DFT results

| Compound | Space group | Case | Theory | Result | lab value |
|---|---|---|---|---|---|
| SiC | I-4m2 | -2% biaxial strain in the (001) plane | PBEsol | lattice constant a 2.900 Å; lattice constant c 24.45 Å; density 3.238 g/cm³; mean distance to the nearest neighbour 1.798 Å; shortest distance from C to its first shell of neighbours 1.688 Å; longest distance from C to its first shell of neighbours 1.866 Å | unstrained SiC (hexagonal, P63mc): density 3.2 g/cm³ (300 K) |
| ordered AlSb0.75As0.25 | Amm2 | - | PBE | lattice constant a 4.322 Å; lattice constant b 8.643 Å; lattice constant c 12.21 Å; density 3.991 g/cm³; mean distance to the nearest neighbour 2.599 Å; shortest distance from Al to its first shell of neighbours 2.536 Å | - |
| YLuO3 | P3m1 | - | r²SCAN | lattice constant a 3.620 Å; lattice constant c 17.40 Å; density 7.869 g/cm³; mean distance to the nearest neighbour 2.247 Å; shortest distance from O to its first shell of neighbours 2.167 Å; longest distance from O to its first shell of neighbours 2.561 Å | - |
| Ag2Li2Ta3NbO12 | R3 | +1.6% isotropic strain within the (0001) plane | PBEsol | lattice constant a 5.425 Å; lattice constant c 27.39 Å; density 7.545 g/cm³; mean distance to the nearest neighbour 1.999 Å; shortest distance from Li to its first shell of neighbours 2.223 Å; longest distance from Li to its first shell of neighbours 2.276 Å | - |